Calculated properties

Compound & Symmetry & System & Functional & Result \\
\hline
Fe₂Pt₈Co₅Ni & I-42m & - & LDA & density of states within about 0.4 eV of the Fermi level 1.183 states/eV per atom; spin polarisation near the Fermi level -39.74 %; largest spin moment on one atom 2.811 μB \\
Ta₆C₂N & P312 & (11-20) facet, 5.4 Å thick film & r2SCAN & surface energy 3.63 J/m² \\
Ta₂O₅ & - & film, in (010) orientation,, approximately 13 Å thick, with S on the outermost O sites & PBEsol & work function 4.23 eV \\
HfSn₃O₈ & C222 & neutral Sn monovacancy (site 1 of 2), 36-site supercell & r²SCAN+rVV10 & net spin moment of the cell 4 μB; largest spin moment on one atom 0.757 μB \\